optB88-vdW gives ordered Cs<sub>1.5</sub>Rb<sub>0.5</sub>Se (P-4m2) an electron effective mass of 0.32 m0.